Simulation summary

optB88-vdW gives cubic Ca₂RuH₆ (Fm3̄m) an atomic volume of 10.3 Å3/atom.
r2SCAN meta-GGA predicts that Rb3LaCl6 (R-3) has an atomic volume of 38.2 Å3/atom.
DFT (PBEsol) predicts that Na2LiN9 (C2/m) has an atomic volume of 13.3 Å3/atom.
DFT (PBEsol) gives tetragonal Au₂AgCu₂Sn (P4̄m2) an atomic volume of 18.6 Å3/atom.
r2SCAN meta-GGA predicts that NbPt (Pmma) has an atomic volume of 16.2 Å3/atom.
DFT-LDA gives TaPtRhZn (I-4m2) an atomic volume of 14.4 Å3/atom.
r2SCAN meta-GGA predicts that Sc2ZrIn (Pmmm) has an atomic volume of 23.1 Å3/atom.
rSCAN gives cubic LiAgO (F4̄3m) an atomic volume of 12.8 Å3/atom.
MS2 predicts that tetragonal K₂Cs₂SSe (P4mm) has an atomic volume of 39.6 Å3/atom.
optB88-vdW gives hexagonal Mg₄IrCuGe₂ (P6̄m2) an atomic volume of 17.6 Å3/atom.
PET-OMAD-S (machine-learned potential) predicts that cubic RbTaF₃ (Pm3̄m) (-0.75% biaxial strain parallel to (001)) has an atomic volume of 15.4 Å3/atom.
r2SCAN meta-GGA predicts that cubic CaTiZnGa (F4̄3m) has an atomic volume of 19.4 Å3/atom.